HgZn4As3 (P4/mmm), neutral Hg interstitial, 32-atom cell, from the pure elements / PET-MAD-S 1.6 (machine-learned potential) / defect formation energy: 1.7 eV
monoclinic Pt2SSe3 (P2/m), atomically thin sheet, number of layers: 1 / PBE+D3(BJ) / mean NN distance: 2.458 Å / out-of-plane distance between the outermost atoms: 7.575 Å / lattice parameter along the a axis: 3.683 Å / b lattice parameter: 6.379 Å